Simulation summary

ZnNi3 [#139] by r²SCAN -> net magnetization 0.38 Bohr magnetons per atom
VI3, nanosheet by GGA-PBEsol -> net magnetization 0.50 Bohr magnetons per atom
VFe2Pd6 [#69], -1% [001] uniaxial strain by GGA-PBEsol (remark: doubtful) -> net magnetization 0.60 Bohr magnetons per atom
NdS3 [#63], pressurized to 2 GPa by BEEF-vdW -> net magnetization 0.73 Bohr magnetons per atom
Cs2MnF4 [I4/mmm] by PBEsol+SOC (remark: not the ground state) -> net magnetization 0.71 Bohr magnetons per atom
Cd2FeO3Cl [#129] by rev-vdW-DF2 -> net magnetization 0.59 Bohr magnetons per atom
BaTi2AlO6 [#8], +1% [001] uniaxial strain by r²SCAN -> net magnetization 0.10 Bohr magnetons per atom
MnFeSn [Pnma], -1.2% biaxial strain in the (001) plane by HSE -> net magnetization 2.13 Bohr magnetons per atom
Eu2MnH6 [#164], keeping the Eu2MgH6 lattice by HSE -> net magnetization 1.67 Bohr magnetons per atom
ordered VSnS3.5Se0.5 [#156], keeping the Nb2Sn2S7Se lattice by r²SCAN -> net magnetization 0.17 Bohr magnetons per atom
Nb2FeNi9 [P4/mmm], on the lattice of Zr2FeNi9 by r²SCAN -> net magnetization 0.40 Bohr magnetons per atom
CaCe3Se4 [#65] by r²SCAN -> net magnetization 0.51 Bohr magnetons per atom
CoPt2 [Immm], spins up-down-up-down by vdW-DF2 -> net magnetization 0.00 Bohr magnetons per atom
CdCrRh4Ga2 [#123] by LDA -> net magnetization 0.00 Bohr magnetons per atom
WFeCo6 [#139], keeping the WFeIr6 lattice by r²SCAN -> net magnetization 1.33 Bohr magnetons per atom
MnFeF6 [R-3], on the lattice of MnNiF6 by r²SCAN -> net magnetization 1.12 Bohr magnetons per atom
NbRuCoAl [F-43m] by MS-PBEl -> net magnetization 0.25 Bohr magnetons per atom
Rh3Co2 [#65] by HSE -> net magnetization 1.51 Bohr magnetons per atom
Ag2Sb2MnSe6 [#5], C2 ordering, 67% unlike pairs by EV93 -> net magnetization 0.35 Bohr magnetons per atom
epsilon-Fe, up-up-down spin configuration by GGA-PBEsol -> net magnetization 0.00 Bohr magnetons per atom; vs observed: Fe (Im-3m): saturation moment per atom = 2.22 μB (from saturation magnetisation)
Fe3Pt4In [#47] by rMGGAC (remark: doubtful) -> net magnetization 0.38 Bohr magnetons per atom
CrPd2 [#11], (001) in-plane biaxial strain of +1.2% by GGA-PBEsol -> net magnetization 0.00 Bohr magnetons per atom
EuFCl [P4/nmm], +1% uniaxial strain along [001] by PBEsol+SOC -> net magnetization 2.32 Bohr magnetons per atom
NpSi3 [#123], (001) in-plane biaxial strain of +2.4% by r²SCAN -> net magnetization 0.00 Bohr magnetons per atom